Q: What does DFT (LDA) give for In4GeSb2Te (I-42m)?
A: The E_f is -0.10 eV/atom.

Q: What does DFT (LDA) give for Ge7C (Cm, monoclinic)?
A: The N(E) within ~0.2 eV of EF is 0.073 states/eV per atom.

Q: What does AM05 give for InGaBP3 (P3m1, trigonal) (-2% uniaxial deformation along [0001])?
A: The strain-induced change in total energy is 4.588 meV/atom and the stress along the uniaxial loading direction (positive for tension) is -3.865 GPa.

Task: estimate the SG4 result for Rb2SeBr4 (I4/mmm, tetragonal) (biaxially strained by +2% in the (110) plane, cell otherwise fixed).
Answer: static dielectric constant 7.6

Q: What does DFT-PBEsol give for HfRu4Zn2Ge (P4/mmm, tetragonal)?
A: The bulk modulus is 220 GPa.

Q: What does r²SCAN+rVV10 give for Mg2OsRuO8 (P2, monoclinic)?
A: The E_f is -1.73 eV/atom.

Q: What does DFT-HSE06 give for Y2Ni2Ga (Immm, orthorhombic) ((001) biaxial strain, ε = -1.5%) (remark: without LO-TO splitting)?
A: The highest Γ-point phonon frequency is 220 cm⁻¹.

Q: What does DD-RSH-CAM give for CsHF (C2/m, monoclinic) (P = 1.5 GPa)?
A: The theoretical band-gap energy is 10.75 eV.

Q: What does DFT-HSE06 give for RbIrSe2 (R-3m, rhombohedral)?
A: The theoretical band-gap energy is 1.94 eV.

Q: What does r²SCAN+rVV10 give for TiIrCoGe (I-4m2) (+2% uniaxial strain along [001])?
A: The average volume per atom is 13.3 A^3/atom.

Task: estimate the PBE0 result for Sr4GeSeI2 (P2/m, monoclinic).
Answer: theoretical minimum direct band gap 1.324 eV

Experimentally, Sr (Fm-3m) has a bulk modulus of 12.1 GPa (isothermal, piston-cylinder compression).
Q: What does DFT-r2SCAN give for body-centered cubic Sr?
A: The bulk modulus is 11 GPa.

Q: What does DFT-r2SCAN give for ScGaAl2N4 (R3m) (+0.75% biaxial strain in the (0001) plane)?
A: The strain-induced change in total energy is 1.548 meV/atom and the mean in-plane stress σ∥ (positive = tensile) is 3.008 GPa.

Task: estimate the DFT-r2SCAN result for Ga5In3N6As2 (P3m1, trigonal).
Answer: theoretical band-gap energy 0.00 eV

Task: estimate the DFT-PBEsol result for VZn2 (P6/mmm) (on the lattice of VCu2).
Answer: N(E) within ~0.2 eV of EF 0.943 states/eV per atom, avg. Fermi velocity vF 3.404 10⁵ m/s, spin polarization near EF 25.60 %, largest on-site spin moment 0.878 μB, direction-averaged ωp 5.646 eV and free-carrier plasma energy in the ab plane 4.309 eV

Q: What does ωB97X give for Th4N4BrCl3 (I4mm, tetragonal)?
A: The theoretical band-gap energy is 8.45 eV.

Q: What does DFT-PBEsol give for BaMg4GeSi2 (P4/mmm) (remark: doubtful)?
A: The resistivity ρ at 300 K is 69.0 μΩ cm.

Task: estimate the DFT-r2SCAN result for InAl4As4Bi (R3m, rhombohedral) (remark: without LO-TO splitting).
Answer: highest Γ-point phonon frequency 374 cm⁻¹

Q: What does GAM give for Ta3Mg (P4/mmm, tetragonal)?
A: The average volume per atom is 18.5 A^3/atom.

Task: estimate the DFT-HSE06 result for orthorhombic tridymite (SiO2) (C222_1, orthorhombic) ((001) biaxial strain, ε = -0.5%).
Answer: longest O–neighbour distance in the first coordination sphere 1.610 Å

Q: What does MACE-MPA-0 (machine-learned potential) give for Zn5S4Se (R3m)?
A: The average volume per atom is 20.9 A^3/atom.

Task: estimate the DFT-r2SCAN result for RbPdH3 (P6_3/mmc, hexagonal).
Answer: N(E) within ~0.2 eV of EF 0.109 states/eV per atom

Q: What does DFT-r2SCAN give for Mg5Zn (R32, rhombohedral)?
A: The resistivity ρ at 300 K is 7.3 μΩ cm.

Q: What does N12-SX give for Sc4PAsBiSb (P2/m, monoclinic)?
A: The N(E) within ~0.4 eV of EF is 0.176 states/eV per atom.